Crystal  Symmetry  Case  Theory  Remark  Result
Li2MgSi  P-43m  neutral Si-on-Mg antisite (next to 8 Li, 2 Mg and 4 Si), 32-atom cell, from the pure elements  DFT-r2SCAN  doubtful: it includes the strain energy of another functional's geometry  formation energy 1.84 eV
Mo3TaN4  P-6m2, No. 187  point defect Bi_Ta, substituted fraction x = 1/4  DFT-PBEsol  -  density of states within about 0.4 eV of the Fermi level 0.385 states/eV per atom
silver chloride  R-3m, No. 166  point defect O_Cl, +2.4% biaxial strain in the (111) plane, 1/16 doping  PBE+D3(BJ)  -  substitution energy 1.83 eV
W2S3Se  Pm, No. 6  2D form, layer count 1  rev-vdW-DF2  doubtful  electron affinity 4.16 eV
Fe3Mn3HfGe6  P2, No. 3  -  DFT (LDA)  -  density of states within about 0.4 eV of the Fermi level 0.803 states/eV per atom; spin polarisation near the Fermi level -25.06 %; largest spin moment on one atom 1.638 μB
TiHfSi4 (110)  F222, No. 22  thickness t = 4.2 Å  SevenNet-l3i5 (machine-learned potential)  -  surface energy 1.91 J/m²
wolframite-type scandium tantalate (001)  -  thickness t = 5.1 Å  DFT-PBEsol  -  surface energy 1.32 J/m²
In2AlSc5N8  P2, No. 3  -  DFT-PBEsol  -  formation energy -1.37 eV per atom
Ge5STe4  Cm  (010) surface, 4.1 Å film  HSE06@PBE  -  computed band gap 0.91 eV
manganese tungstate (001)  P2/c, No. 13  thickness t = 5.0 Å  DFT-PBEsol  -  electron affinity 4.18 eV
Cd3STe2  P31m  -  DFT-r2SCAN  -  volume 31.7 Å³ per atom
SnHf2SiO8  I-4m2, No. 119  -  DFT-PBE  -  bulk modulus 193 GPa
GeSi3O8  Cmmm, No. 65  -  DFT-PBEsol  -  lattice constant a 5.990 Å; lattice constant b 6.036 Å; lattice constant c 5.467 Å
zirconium ruthenium phosphide  Pnma, No. 62  -  DFT-PBEsol  -  density of states within about 0.4 eV of the Fermi level 0.549 states/eV per atom
Cd8Se3Te5  Pm  -  DFT-HSE06  -  computed widest gap near the Fermi level 1.146 eV; computed gap between filled and empty levels 1.146 eV
WNbSe4  P-6m2, No. 187  -  GFN1-xTB (tight binding)  doubtful: it relaxed to a cell whose proportions differ from the given one's by over 8%  density of states within about 0.4 eV of the Fermi level 0.549 states/eV per atom